Q: What does PBEsol on HSE06 geometries give for the vacancy-O pair (Vac_Si–O_i) in β-silicon nitride (space group No. 176) (q = +3, S = 1/2, approximately C1 symmetry)?
A: The combined contribution of all nitrogen atoms to the net spin magnetisation is 0.87 electrons, the combined contribution of all oxygen atoms to the net spin magnetisation is 0.06 electrons and the combined contribution of all silicon atoms to the net spin magnetisation is 0.06 electrons.

Q: What does r2SCAN on HSE06 geometries give for the N-vacancy pair (N_O–Vac_O) in orthorhombic disilicon dinitride oxide (Si2N2O) (space group No. 36) (Q = 0, S = 1/2, point group ~Cs)?
A: The combined contribution of all nitrogen atoms to the net spin magnetisation is 0.99 electrons, the combined contribution of all oxygen atoms to the net spin magnetisation is 0.01 electrons and the combined contribution of all silicon atoms to the net spin magnetisation is 0.00 electrons.